Simulation summary

Task: estimate the r2SCAN result for LaAu11Al (space group C2/m).
Answer: quadrupole coupling size (Al) 7.73 MHz and highest NQR line (Al) 2.32 MHz